formula & system & method & remark & result \\
\hline
isolated slab with 5 metal-atom layers built from bulk P21/c HfO$_{2}$ in the (100) orientation & bare surfaces & PBEsol on r2SCAN+rVV10 geometries & not checked against measurements & surface energy γ (mean of both faces) 2.04 J/m2; relative energy with the bulk monoclinic (P21/c) phase set to zero 692.2 meV per cation; size of the vacuum-level shift from one face to the other 0.21 eV \\
unsupported 5-cation-layer (111) slab cleaved from ferroelectric o-ZrO$_{2}$ (Pca21) & polar axis: c, cell area: 46 Å², positive face: N replaces O, negative face: H⁺ added, 1 of each per cell & r2SCAN on r2SCAN+rVV10 geometries & not checked against measurements & surface energy γ (mean of both faces, relative to the crystal and free NH3 and H2O at 0 K) 1.46 J/m2; relative energy (references: monoclinic P21/c bulk, free NH$_{3}$ and free H$_{2}$O, 0 K) 466.7 meV per cation; parent-crystal ΔE vs. bulk monoclinic (P21/c) 50.0 meV per cation; formation energy per surface charge pair from the bare film and NH$_{3}$, with H$_{2}$O as byproduct (negative values are favorable) 0.632 eV \\
T-phase (P42/nmc) Hf$_{0.5}$Zr$_{0.5}$O$_{2}$ (001) film with 6 layers of metal ions and vacuum on both sides & indices based on a 3.6 × 3.6 × 5.2 Å unit cell, alternating Hf/Zr layers, 2 extra O (peroxo) per 26 Å² on each side & one-shot HSE06 on r2SCAN+rVV10 orbitals and geometries & not checked against measurements & surface energy γ (mean of both faces, relative to the crystal and free O2 at 0 K) 1.95 J/m2; E − E$_{ref}$ (ref.: bulk monoclinic P21/c with isolated O$_{2}$ at 0 K) 645.7 meV per cation; parent-crystal ΔE vs. bulk monoclinic (P21/c) 125.5 meV per cation; ΔE per O added as peroxide (from bare film + O$_{2}$, ΔE < 0 favourable) 0.522 eV; IE shift vs. bare film (from bulk E$_{v}$, avg. of both faces) 1.18 eV \\